Simulation summary

[GFN1-xTB (tight binding)] hcp Ag (P6_3/mmc), +1% biaxial strain parallel to (11-20): minimum optical phonon frequency ω_min at the Γ point (imaginary modes negative) = 58.22 cm^-1
[rVV10] monoclinic ordered In0.5Ga0.5I3 (C2), cell parameters taken from InGaAt6: minimum optical phonon frequency ω_min at the Γ point (imaginary modes negative) = 35.60 cm^-1
[DFT-HSE06] NbPtCu4 (F-43m): minimum optical phonon frequency ω_min at the Γ point (imaginary modes negative) = 92.58 cm^-1
[DFT-PBEsol] trigonal ordered Cd0.75Zn0.25S0.25Te0.75 (P3m1): minimum optical phonon frequency ω_min at the Γ point (imaginary modes negative) = 24.28 cm^-1, mean κ_lat (T = 300 K) = 3.801 W m⁻¹ K⁻¹, in-plane (⊥ c) lattice thermal conductivity at 300 K = 4.147 W m⁻¹ K⁻¹, c-axis phonon thermal conductivity κph at T = 300 K = 3.107 W m⁻¹ K⁻¹, average κL at 300 K (isotopically pure) = 3.859 W m⁻¹ K⁻¹